Computed values

Q: What does SCAN give for SnYb2 (P6_3/mmc)?
A: The near-Fermi-level density of states (DOS, window half-width ≈ 0.4 eV) is 0.149 states/eV per atom.

Task: estimate the DFT-r2SCAN result for MnAuSe4 (P2/m).
Answer: near-Fermi-level density of states (DOS, window half-width ≈ 0.4 eV) 0.382 states/eV per atom, electron spin polarization in an energy window around E_F -15.04 % and maximum spin magnetic moment on a single atom 2.944 Bohr magnetons

Q: What does r2SCAN+rVV10+SOC give for indium on the silver site (In_Ag) (6-fold site) in Bi2Ag2Ba (P-1) (1 out of 12)?
A: The near-Fermi-level density of states (DOS, window half-width ≈ 0.4 eV) is 0.246 states/eV per atom.

Q: What does OFR2 give for a neutral nickel antisite on the manganese site (Ni_Mn) in NiPtFeMn (Imm2) (32-atom supercell)?
A: The near-Fermi-level density of states (DOS, window half-width ≈ 0.4 eV) is 1.138 states/eV per atom, the electron spin polarization in an energy window around E_F is -1.45 %, the total spin moment m_s of the cell is 4.678 Bohr magnetons and the maximum spin magnetic moment on a single atom is 3.171 Bohr magnetons.

Q: What does DFT-r2SCAN give for a neutral Ni-on-Co antisite (next to 4 Ni and 8 Pt) in Co3Pt4Ni (I4/mmm) (32-atom cell)?
A: The near-Fermi-level density of states (DOS, window half-width ≈ 0.4 eV) is 0.844 states/eV per atom, the electron spin polarization in an energy window around E_F is -61.65 %, the total spin moment m_s of the cell is 33.41 Bohr magnetons and the maximum spin magnetic moment on a single atom is 2.207 Bohr magnetons.

Q: What does DFT-PBEsol give for lead on the aluminum site (Pb_Al) in AlMnSi (P4/nmm) (1 out of 8)?
A: The near-Fermi-level density of states (DOS, window half-width ≈ 0.4 eV) is 0.580 states/eV per atom, the electron spin polarization in an energy window around E_F is -40.23 %, the total spin moment m_s of the cell is 10.92 Bohr magnetons and the maximum spin magnetic moment on a single atom is 1.705 Bohr magnetons.

Task: estimate the rMS-RPBEl result for niobium on the rhodium site (Nb_Rh) in L12 Rh3Ta (1 out of 24).
Answer: near-Fermi-level density of states (DOS, window half-width ≈ 0.4 eV) 0.576 states/eV per atom

Task: estimate the OFR2 result for ordered PtS0.4Se1.2Te0.4 (Cm).
Answer: near-Fermi-level density of states (DOS, window half-width ≈ 0.4 eV) 0.259 states/eV per atom

Task: estimate the DFT-PBEsol result for a neutral indium-site vacancy (V_In) (next to 4 In and 8 Ti) in In3Ti5 (Cmmm) (32-atom supercell).
Answer: near-Fermi-level density of states (DOS, window half-width ≈ 0.4 eV) 1.250 states/eV per atom

Task: estimate the optPBE-vdW result for a neutral carbon interstitial defect (C_i) in SnLa3O2 (I4/mmm) (30-atom supercell).
Answer: near-Fermi-level density of states (DOS, window half-width ≈ 0.4 eV) 0.370 states/eV per atom

Q: What does HSE12s give for Pb3Au (I-42m)?
A: The near-Fermi-level density of states (DOS, window half-width ≈ 0.4 eV) is 0.420 states/eV per atom.

Task: estimate the DFT-r2SCAN result for niobium on the scandium site (Nb_Sc) (14-fold site) in Ru4VSc3 (P4/mmm) (1 out of 12).
Answer: near-Fermi-level density of states (DOS, window half-width ≈ 0.4 eV) 0.473 states/eV per atom

Q: What does revTPSS give for VNbTi4Si4 (P4/m)?
A: The near-Fermi-level density of states (DOS, window half-width ≈ 0.4 eV) is 0.564 states/eV per atom.

Task: estimate the DFT-PBEsol result for Te substituting for Ni (site 2 of 2) in La4Ni3O8 (I4/mmm) (1 in 6) (remark: doubtful).
Answer: near-Fermi-level density of states (DOS, window half-width ≈ 0.4 eV) 0.222 states/eV per atom, electron spin polarization in an energy window around E_F -16.68 %, total spin moment m_s of the cell 0.669 Bohr magnetons and maximum spin magnetic moment on a single atom 0.683 Bohr magnetons

Task: estimate the DFT-HSE06 result for arsenic on the nitrogen site (As_N) (site 1 of 2) in Nb3CN2 (P2_1) (1 out of 8).
Answer: near-Fermi-level density of states (DOS, window half-width ≈ 0.4 eV) 0.286 states/eV per atom

Task: estimate the vdW-DF-cx result for rhenium on the tantalum site (Re_Ta) in hexagonal TaSi2 (1 out of 18).
Answer: near-Fermi-level density of states (DOS, window half-width ≈ 0.4 eV) 0.289 states/eV per atom

Task: estimate the optB88-vdW result for Pt2HfMgAs2 (I-42d).
Answer: near-Fermi-level density of states (DOS, window half-width ≈ 0.4 eV) 0.095 states/eV per atom

Task: estimate the DFT-PBEsol result for Au substituting for Hf in rock-salt HfC (Fm-3m) (1 in 16).
Answer: near-Fermi-level density of states (DOS, window half-width ≈ 0.4 eV) 0.187 states/eV per atom

Q: What does DFT-PBEsol give for rhenium on the molybdenum site (Re_Mo) in Ni3Mo (P6_3/mmc) (1 out of 6)?
A: The near-Fermi-level density of states (DOS, window half-width ≈ 0.4 eV) is 1.111 states/eV per atom.

Q: What does DFT-PBEsol give for a neutral fluorine-site vacancy (V_F) in AgTeF6 (Fm-3m) (32-atom supercell)?
A: The near-Fermi-level density of states (DOS, window half-width ≈ 0.4 eV) is 0.156 states/eV per atom.

Task: estimate the DFT-PBEsol result for a neutral Mg interstitial in SrMgAl3 (I-4m2) (45-atom cell).
Answer: near-Fermi-level density of states (DOS, window half-width ≈ 0.4 eV) 0.321 states/eV per atom

Task: estimate the DFT-r2SCAN result for gallium on the zinc site (Ga_Zn) (next to 4 Ir and 6 Zn) in Zn7Ir5Sr (C2) (1 out of 14).
Answer: near-Fermi-level density of states (DOS, window half-width ≈ 0.4 eV) 0.515 states/eV per atom

Q: What does DFT-PBEsol give for arsenic on the sulfur site (As_S) in Rh2NiS4 (I4_1/amd) (1 out of 16)?
A: The near-Fermi-level density of states (DOS, window half-width ≈ 0.4 eV) is 0.518 states/eV per atom.

Q: What does rMS-RPBEl give for a neutral Fe-on-Ga antisite (site 2 of 2) in Fe2GaAl (Pm-3m) (32-atom cell)?
A: The near-Fermi-level density of states (DOS, window half-width ≈ 0.4 eV) is 0.802 states/eV per atom, the electron spin polarization in an energy window around E_F is -44.48 %, the total spin moment m_s of the cell is 33.07 Bohr magnetons and the maximum spin magnetic moment on a single atom is 2.749 Bohr magnetons.